DFT results

r2SCAN+D3(BJ) run on Hf6ZrTiN2 [Fm-3m] finished: electronic density of states near the Fermi level (within about 0.4 eV) = 0.847 states/eV per atom, ΔH_mix relative to Hf3ZrN (Pm-3m) and Hf3TiN (Pm-3m) = 9.422 meV per atom
PET-OMat-S (machine-learned potential) run on Al2Ga2HgMgS6Se2 [P1] finished: ΔHf = -0.84 eV per atom